orthorhombic Hf1 Si4 Ti2 W1 (Pmm2), at 3 GPa by vdW-DF3-opt2 → electronic density of states near the Fermi level (within about 0.2 eV) 0.476 states/eV per atom
CuAg2In2 (P-3m1) by vdW-DF2 → electronic density of states near the Fermi level (within about 0.2 eV) 0.245 states/eV per atom
monoclinic Ag1 Co1 Ru6 (P2/m) by DFT (PBEsol) → electronic density of states near the Fermi level (within about 0.2 eV) 1.100 states/eV per atom, spin polarization around the Fermi energy -16.22 %, isotropic shear modulus μ (Hill approximation) 150.4 GPa, Young's modulus (Voigt–Reuss–Hill average) 381.9 GPa, largest atomic spin magnetic moment 1.468 Bohr magnetons, Poisson's ratio from the Hill-averaged bulk and shear moduli 0.269
monoclinic Ag1 Cu1 Ga4 Pt2 (Pm), on the lattice of Pt2AgAuGa4 by DFT (PBEsol) → electronic density of states near the Fermi level (within about 0.2 eV) 0.301 states/eV per atom
monoclinic Se2 Sn2 Te3 Zn3 (C2/m) by DFT-LDA → electronic density of states near the Fermi level (within about 0.2 eV) 0.163 states/eV per atom
full-Heusler ZrCo$_2$Ga (Fm$\bar{3}$m), +1% biaxial strain in the (001) plane by DFT (PBEsol) → electronic density of states near the Fermi level (within about 0.2 eV) 0.488 states/eV per atom, average v$_F$ 2.923 10⁵ m/s, spin polarization around the Fermi energy 61.00 %, largest atomic spin magnetic moment 0.563 Bohr magnetons, magnetocrystalline anisotropy energy E$_{MCA}$ (positive favors an easy axis) 0.000 meV per atom, E$_{MCA}$/V (easy axis positive) 0.003 MJ/m³
orthorhombic Ni1 O1 Zr3 (Cmcm), -1% uniaxial strain along [100] by EV93 → electronic density of states near the Fermi level (within about 0.2 eV) 0.702 states/eV per atom
tetragonal Al1 La2 O6 V1 (P4/mmm) by DFT (PBEsol) → electronic density of states near the Fermi level (within about 0.2 eV) 0.203 states/eV per atom, spin polarization around the Fermi energy 99.90 %, isotropic shear modulus μ (Hill approximation) 111.3 GPa, Young's modulus (Voigt–Reuss–Hill average) 282.9 GPa, C$_{11}$ 346.9 GPa, C$_{12}$ 132.7 GPa